Within HSE06 ΔSCF on r²SCAN geometries, the Cu(i)–Al(Si) pair in alpha-quartz silicon dioxide (charge 0, atom: Al with 4 O at 1.70 to 1.78 Å, part of the defect) (remark: such values missed their lab check, which had only other elements) is found to have an Al 2p core-level binding energy shift relative to substitutional Al on the Si site in charge state -1 of 1.45 eV.